{"compound": "hydroxylated monoclinic HfO2(001), with 7.6 bridging OH per nm²", "system": "surface Hf atom (bonded to 6 O, and to O of the adsorbate; 1.1 Å below the adsorbate-free surface's top heavy atom) beside intact adsorbed MoO2Cl2, coverage 0.95 per nm²", "method": "HSE06 ΔSCF on r2SCAN+rVV10 geometries", "remark": "its lab check passed, but had no case like this; its calibration, in a metal, may not carry over; less sure for a transition metal in a compound", "core-level Hf 4f7/2 binding energy (from the vacuum level of the adsorbate-free surface, calibrated to one measured line) [eV]": 21.79}